{"formula": "Mg2Rh", "sg": "Cmcm, #63", "case": "neutral O_{i}, 36-atom host supercell", "xc": "DFT-r2SCAN", "average DOS within approximately ±0.4 eV of the Fermi level [states/eV per atom]": 0.288}